Computed values

- yttrium(III) oxide in Ia-3, bixbyite, tensile strain along [100] with the remaining stresses zero: DFT (r2SCAN) distance between the Y-O neighbours that the load stretches most (at 0% tensile strain) 2.285 Å, distance between the Y-O neighbours that the load stretches most (at 1% tensile strain) 2.290 Å, distance between the Y-O neighbours that the load stretches most (at 2.5% tensile strain) 2.297 Å, distance between the Y-O neighbours that the load stretches most (at 5% tensile strain) 2.310 Å, distance between the Y-O neighbours that the load stretches most (at 7.5% tensile strain) 2.325 Å, distance between the Y-O neighbours that the load stretches most (at 10% tensile strain) 2.341 Å